Within PBEsol on HSE06 geometries, C on O's site in α-quartz SiO2 [P3221] (charge 0, spin 1, about C1 symmetry, nucleus: O with 2 Si at 1.61 to 1.62 Å, 2.79 Å from the atom with the most spin) is found to have an isotropic ¹⁷O hyperfine constant A_iso of -1.24 MHz, an axial component of the ¹⁷O hyperfine tensor, (A∥ − A_iso)/2 of -2.48 MHz, a ¹⁷O NQCC of -4.85 MHz and a Voronoi atomic spin population ρ of 0.035 electrons.
the gas-phase reaction ReBr5 → ReBr4 + Br was studied in a collision-limit estimate on ωB97M-V//PBE0-D3(BJ) (remark: not checked against measurements; a ground state's spin is unsure), where its upper limit of log10 k∞ (k∞ in s⁻¹) at 200 °C equals -1.8, its upper limit of log10 k∞ (k∞ in s⁻¹) at 300 °C equals 1.5 and its upper limit of log10 k∞ (k∞ in s⁻¹) at 400 °C equals 3.8.
Within r2SCAN+rVV10, BH3 adsorbed on bare TiN(100) (coverage 0.86 per nm², intact) (remark: this method missed its lab check) is found to have an adsorption energy E_ads, with ½ E(B₂H₆) as the adsorbate reference of -1.45 eV.
Within harmonic transition-state theory on rev-vdW-DF2, the reaction Cu(dmap)2* → Cu(dmap)* + dmap* on Al-terminated θ-CuAl2(001) (dmap: 1-dimethylamino-2-propoxide) (remark: this method missed its lab check on barriers; the saddle has no imaginary mode on a rigid slab) is found to have a log10(kf/s⁻¹) at 200 °C of 11.7, a log10(kf/s⁻¹) at 300 °C of 11.8, a log10(kf/s⁻¹) at 400 °C of 11.8, a log10 of the reverse rate coefficient in s⁻¹ per surface site at 300 °C, for unit coverages of the reacting species of 1.5 and a log10 of the probability of reaction per surface impingement from the gas at 300 °C of 0.0.
An O atom (neighbours Ga at 1.81 Å (which has 5 O), Zn at 1.92 Å (4 O), Zn at 1.93 Å (4 O); 3.36 Å from the defect) at an O vacancy (charge 0; the missing O was bonded to 2 In and 1 Ga; nearest metals Ga at 1.2 Å, In at 1.8 Å, In at 2.6 Å, Ga at 3.3 Å and Zn at 3.6 Å) in low-density a-InGaZnO₄ (ρ = 5.53 g/cm³) was studied in HSE06 ΔSCF on r2SCAN geometries (remark: not checked against measurements; a learned potential made the glass), where its O 1s chemical shift in binding energy, referenced to the average of all O sites in the defect-free film equals -1.20 eV.
the gas-phase reaction CoCp2 + HF → CoCpF + CpH was studied in CCSD(T)//PBE0-D3(BJ) (remark: not checked against measurements; a ground state's spin is unsure; a large T1 diagnostic), where its enthalpy of reaction at 298 K equals 117.1 kJ mol⁻¹.
Within harmonic transition-state theory on rev-vdW-DF2, RhCl(CO)(a) → Rh(CO)(a) + Cl(a) on RhAl(110)-Al/Rh (remark: this method missed its lab check on barriers) is found to have a log10(kf/s⁻¹) at 200 °C of 6.7, a log10(kf/s⁻¹) at 300 °C of 7.7, a log10(kf/s⁻¹) at 400 °C of 8.5 and a log10 of the reverse rate coefficient in s⁻¹ per surface site at 300 °C, for unit coverages of the reacting species of 10.1.
Within hybrid DFT (HSE06), a silicon vacancy close to the Si(001)/HfO₂ interface (1.7 Å into the Si from interface 1, the upper (001) face of Si against HfO2, at a site bonded to 4 Si, Fermi level at the VBM of Si, against Si) (remark: one site in one model; the carrier is trapped on other atoms nearby; not checked against measurements) is found to have a formation energy of the defect with charge q = -2 of 5.32 eV.
Within B2GP-PLYP-D3(BJ)//ωB97X-D3(BJ), the electron-induced dipolar dissociation of gaseous Bi(SiH₃)₃ into Bi(SiH₃)₂⁺ and SiH₃⁻ (remark: not checked against measurements) is found to have a thermochemical threshold Eth(0 K) of 8.50 eV.
Within rev-vdW-DF2, a 5-layer stack of MoS2 in AbA BcB CbC BcB CbC stacking (anion positions in capital letters, lowest atomic plane first) (remark: not checked against measurements) is found to have a VBM energy with the top-side vacuum level set to zero of -5.552 eV and a vacuum-aligned CBM (top-side vacuum reference) of -4.610 eV.
Within RPBE-D3//r2SCAN+rVV10, HfF₄(ads) on Si₀.₅Ge₀.₅(100)-(2×1)-H, with two H per dimer, one on each atom (not dissociated, surface concentration 0.82E14 cm-2) (remark: not checked against measurements; one random arrangement of the alloy) is found to have an adsorption energy, defined as E(adsorbate/surface) − E(surface) − E(free adsorbate) of -0.41 eV.
the Zn-O bond-breaking reaction between H₃PO₄ and Zn(OH)(H₂O)₂-OGa(OH)₂(H₂O) in water (model cluster for oxides of In, Ga, Zn or Sn, including IGZO and ITO) (3 additional explicit water molecules, 1 M etchant, pathway in which the metal first binds the incoming group) was studied in PBE0-D3(BJ)/SMD//B3LYP-D4 (remark: this method missed its lab check; includes the metal's uptake of water; the metal may hold too few waters; forms with a further bridge, which can be much lower, were left out), where its Gibbs free energy of the reactant complex relative to the separated reactants at 25 °C equals -47.4 kJ mol⁻¹, its ΔG of TS1 for Zn-O bond formation at 25 °C with respect to the separate reactants equals -35.5 kJ mol⁻¹, its relative Gibbs energy ΔG of the intermediate (bond uncleaved, incoming non-water group bound to the metal, 25 °C, separated reactants as zero) equals -61.7 kJ mol⁻¹, its G_rel(TS2) at 25 °C (Zn–O bond rupture, isolated reactants = 0) equals -53.0 kJ mol⁻¹ and its ΔG(separated reactants → product complex) at 25 °C equals -58.1 kJ mol⁻¹.
one HF molecule on free-standing graphene with a divacancy whose 4 rim atoms are replaced by O was studied in HSE06-D3(BJ) on r2SCAN+rVV10 geometries (remark: r2SCAN+rVV10 missed its lab check on the few such cases measured), where its adsorption energy at the physisorption minimum (negative for binding) equals -0.280 eV.
YIr₃ [R-3m, rhombohedral] (at the r2SCAN equilibrium geometry) was studied in r2SCAN + spin-orbit coupling, where its Sharvin conductance per unit area through the (0001) plane equals 0.325 ×10¹⁵ S/m², its Sharvin conductance per unit area through the (10-10) plane equals 0.362 ×10¹⁵ S/m², its Sharvin conductance per unit area through the (11-20) plane equals 0.361 ×10¹⁵ S/m² and its Sharvin conductance per unit area through the (10-11) plane equals 0.359 ×10¹⁵ S/m².
an isolated system of one neutral zinc atom and one neutral germanium atom (lowest-energy electronic state found) was studied in scalar-relativistic r2SCAN, where its HOMO level at 1.2 Å separation equals -5.67 eV, its HOMO level at 1.3 Å separation equals -5.81 eV, its HOMO level at 1.4 Å separation equals -5.93 eV, its HOMO level at 1.5 Å separation equals -5.73 eV, its HOMO level at 1.6 Å separation equals -5.55 eV and its HOMO level at 1.8 Å separation equals -5.25 eV.
Cu adatom on free-standing 1T-phase PtSe₂ monolayer with a single Pt monovacancy (initial adsorption site, atom arriving from below) was studied in r2SCAN+rVV10, where its net Bader charge of Cu equals 0.37 e, its site-projected moment of Cu (Hirshfeld scheme) equals 0.07 Bohr magnetons, its total magnetization equals 1 Bohr magnetons, its nearest-neighbour Cu–Se distance equals 2.36 Å and its nearest-neighbour Cu–Pt distance equals 2.47 Å.
Rhodium at the silicon position (RhSi) in β-Si₃N₄ (net magnetization 1 μB (q = -2), 0 μB (q = -3), metastable geometry for q = -2) was studied in HISS (remark: one charge is never the lowest (negative U); the spin is unsure; a lower electronic state was found; the carrier changes its orbital on the way; one vibration describes it poorly; such barriers missed their lab check, and real ones can be far lower), where its height of the crossing point above the initial-state minimum in the configuration coordinate diagram, electron capture at q = -2 equals 0.04 eV, its Marcus barrier for electron capture in charge state -2 equals 0.01 eV and its Marcus barrier for hole capture in charge state -3 equals 2.14 eV.
Within ωB97M-V//ωB97X-D3(BJ), gaseous SnF4(NMe3) (name: tetrafluoro(trimethylamine)tin) is found to have a Sn 5s weight in the excess-electron MO of the relaxed anion of 41 %, a F 2p weight in the excess-electron MO of the relaxed anion of 26 %, a Sn 5p weight in the excess-electron MO of the relaxed anion of 17 %, a N 2p weight in the excess-electron MO of the relaxed anion of 5 %, a proportion of the added electron's orbital lying outside the occupied shells of the free atoms at the optimized anion geometry of 5 % and an rms radius of the added electron's orbital at the anion equilibrium geometry of 1.9 Å.
The reaction [C2H5O]* + Hf(NMe2)4 → NMe2* + [C2H5O]Hf(NMe2)3 (Hf(NMe2)4 = tetrakis(dimethylamido)hafnium) at a full inhibitor layer of ethanol (bound by EtOH → C2H5O* + ½ H2; 5.9 per nm²) on bare Mo(110) (1.54 nm² cell) was studied in r2SCAN+rVV10 (remark: an unconfirmed saddle), where its reacting Hf-O distance at the transition state equals 2.77 Å, its reacting Hf-N distance at the transition state equals 2.28 Å and its reacting N-Mo distance at the transition state equals 2.42 Å.
alpha-AlF₃ [R-3c, rhombohedral] was studied in r2SCAN+rVV10//rev-vdW-DF2 (remark: not checked against measurements), where its formation free energy at 200 °C including harmonic vibrational contributions, with solid Al and F₂ gas at 1 bar as reference states equals -3.568 eV atom⁻¹, its formation free energy at 300 °C including harmonic vibrational contributions, with solid Al and F₂ gas at 1 bar as reference states equals -3.502 eV atom⁻¹ and its formation free energy at 400 °C including harmonic vibrational contributions, with solid Al and F₂ gas at 1 bar as reference states equals -3.436 eV atom⁻¹.
Within hybrid DFT (HSE06), a silicon dangling bond (three carbon neighbors) with added fluorine near the interface between SiO₂ and the polar faces of 4H-SiC (model 3) (distance from interface 1 0.7 Å, within 4H-SiC, (0001) Si-face in contact with SiO₂) (remark: one site in one model; the site was built around H, so may be tight; a lower structure may be missing; not checked against measurements) is found to have a F binding energy at fixed charge state q = 0 (free-atom reference, positive = bound) of 6.47 eV, a binding energy relative to an isolated F atom (positive if bound) with the Fermi level at the 4H-SiC valence band maximum of 4.93 eV, a BE w.r.t. free F atom (positive = bound, midgap EF in 4H-SiC) of 6.47 eV and an energy released on binding a free F atom with the Fermi level at the bottom of the 4H-SiC conduction band of 6.17 eV.
an isolated pair of neutral Mo and Hg atoms (lowest electronic state found, head-on collision, by centre-of-mass energy) was studied in scalar-relativistic MP2 (remark: not checked against measurements), where its apsis of the collision at 1 eV equals 2.303 Å, its apsis of the collision at 3 eV equals 2.104 Å, its apsis of the collision at 10 eV equals 1.830 Å, its apsis of the collision at 30 eV equals 1.542 Å, its apsis of the collision at 100 eV equals 1.231 Å and its apsis of the collision at 300 eV equals 0.980 Å.
Within HSE06-D3(BJ)//r2SCAN+rVV10, the etch step (*Si)3CH + HF(g) → (*Si)2CH2 + *SiF (HF breaking the C-Si back bond) on hydrogen-terminated 4H-SiC(000-1) with one C-H bond per top-layer C atom (0.98 nm² surface cell) (remark: not checked against measurements; on the hexagonally stacked one of this polytype's two terraces) is found to have a reactant adsorption energy (negative if bound) of -0.18 eV.
The ruthenium interstitial (Ruᵢ) in sapphire (Al₂O₃) (N↑ − N↓ equivalent to 1 μB at q = -1 and 0 μB at q = -2) was studied in HISS + one-dimensional multiphonon theory with HSE06 coupling (remark: one charge is never the lowest (negative U); such values missed their lab check badly, and real capture can be far faster), where its direct multiphonon electron capture cross-section at 300 K, charge state -1 equals 2.4e-16 cm².